Computed values

| Formula | Space group | Theory | Volume [Å³/atom] |
|---|---|---|---|
| cubic Ta3Fe2NiC (tantalum iron nickel carbide) | No. 227 | PBE | 13.0 |